Computed values

δ-Pd2Al3 (space group P-3m1), W substituting for Pd, 1 in 18 by MACE-MPA-0 (machine-learned potential) -> substitutional energy 2.86 eV
trigonal Al5In3N6P2 (space group P3m1) by optB88-vdW -> density of states N(E) averaged over approximately E_F ± 0.4 eV 0.061 states/eV per atom